1. 4H-SiC in P63mc, interstitial Au, 4H polytype, charge +1, no free-carrier scattering, 1e20 defects/cm³, averaged over directions: r2SCAN + T-matrix and Boltzmann transport (remark: this method missed its lab check on dopants that give free carriers; the defect's scattering is probably a little low; rough, as a distortion around the defect is nearly unstable; its structure depends on the supercell's size) lattice thermal conductivity κ_L at 300 K with the defect modeled as a massless force-constant perturbation 134 W/mK